Fe3Ta4 in No. 191; DFT (r2SCAN); energy of formation: -0.07 eV/atom
Sc2AlGe in P21/m; DFT (r2SCAN); energy of formation: -0.69 eV/atom
K2Te4O9 in No. 14; DFT (r2SCAN); energy of formation: -1.33 eV/atom
SnLa6S4 in No. 63; r2SCAN+rVV10; energy of formation: -1.97 eV/atom
BaSi6 in No. 229; DFT (r2SCAN); energy of formation: -0.12 eV/atom
Ir4ZrSi2 in No. 62; DFT (r2SCAN); energy of formation: -0.87 eV/atom
ZnCu2Y2 in No. 71; DFT (r2SCAN); energy of formation: -0.28 eV/atom
NbLiRb2S4 in No. 70; r2SCAN+rVV10; energy of formation: -1.41 eV/atom
Ni2FeCr in No. 123; DFT (r2SCAN); energy of formation: -0.01 eV/atom
PtRuMoTa in No. 47; DFT (r2SCAN); energy of formation: -0.38 eV/atom
Ga2Sr3 in No. 15; DFT (r2SCAN); energy of formation: -0.39 eV/atom
CuCs2H3 in No. 194; r2SCAN+rVV10; energy of formation: -0.18 eV/atom